Computed values

When CaSrHf2O6 (Amm2) is calculated with MACE-MPA-0 (machine-learned potential), the lowest optical phonon at the zone centre (negative if imaginary) is -81.45 cm⁻¹.
When hexagonal LiAlPI (No. 186) is calculated with PET-MAD-S 1.6 (machine-learned potential), the elastic constant C11 is 25.64 GPa, the elastic constant C12 is 37.73 GPa, the elastic constant C13 is 6.22 GPa, the elastic constant C33 is 43.84 GPa and the elastic constant C44 is 3.99 GPa.